| Compound | Space group | Case | Method | Result |
|---|---|---|---|---|
| CsCdAs(100) surface | P4/nmm, #129 | 6.9 Å slab | DFT-HSE06 | calculated minimum direct band gap 0.882 eV |
| Mg3Y3CuZn2(10-10) surface | P-62m, #189 | 12.8 Å slab | DFT-PBEsol | average DOS within approximately ±0.2 eV of the Fermi level 1.071 states/eV per atom |
| TiZrCN | R3m, #160 | substitutional selenium impurity at the nitrogen site, substitution level 1/7 | TPSS | average DOS within approximately ±0.4 eV of the Fermi level 0.319 states/eV per atom |
| Zr3NbC2N2(11-20) surface | P-6m2, #187 | 7.9 Å slab | DFT-PBEsol | calculated Eg 0.0 eV |